DFT results

With PBE, we obtain for RbPb2PBr2 (P-6m2) (+2% biaxial strain in the (0001) plane, other dimensions held) an energy relative to the unstrained cell of 4.578 meV/atom and a mean in-plane stress, positive in tension of 1.088 GPa.
With PET-OMat-S (machine-learned potential), we obtain for zincblende Sn$_{0.5}$Ge$_{0.5}$ (under biaxial strain of -1.5% in the (110) plane) an energy relative to the unstrained cell of 4.127 meV/atom and a mean in-plane stress, positive in tension of -1.506 GPa.